Computed values

Hf on Al's site in NiAl [Pm-3m] was studied in RPBE (remark: not checked against measurements), where its formation energy relative to that of Hf's most stable site (extreme Ni-rich limit, where a native defect costs no energy) equals 0.00 eV, its formation energy relative to that of Hf's most stable site (extreme Al-rich limit, where a native defect costs no energy) equals 0.00 eV and its formation energy relative to that of Hf's most stable site (chemical potentials midway between their two extremes) equals 0.00 eV.